Calculated properties

Al3BeZr6C8 [Pm]
functional: r2SCAN+rVV10
E_f: -0.76 eV atom⁻¹